amorphous InGaO_x (In/Ga = 3/1), In atom (with a share of the trapped electrons; neighbours O at 2.10, 2.24, 2.28, 2.31 and 2.35 Å; nearest metal Ga at 2.83 Å; 1.9 Å from the defect) at an O vacancy (charge 0; the missing O was bonded to 2 In and 2 Ga; nearest metals Ga at 1.8 Å, In at 1.9 Å, Ga at 2.2 Å, In at 2.7 Å and Ga at 3.3 Å) / DFT (r2SCAN) (remark: not checked against measurements; a learned potential made the glass; it may ionize in a larger cell; with the core hole its sign may differ) / initial-state In 1s core-level binding energy shift relative to the In average in the defect-free film: 0.14 eV / defect-induced initial-state shift in the In 1s binding energy of the same atom: 0.28 eV
model SiOCH: methylated a-SiO2, 2.8 Si-CH3 nm⁻², 1.4 OH nm⁻², isopropoxodimethylaluminium adsorbed, 1.45 nm² cell, gas at 10 Pa / transition-state theory on ωB97M-V//r2SCAN+rVV10 (remark: not checked against measurements; one patch of a glass that a learned potential made; the slab may have a lower form) / common logarithm of the fraction of sites occupied by the intact molecule at equilibrium at 250 °C, disregarding reactions: -4.0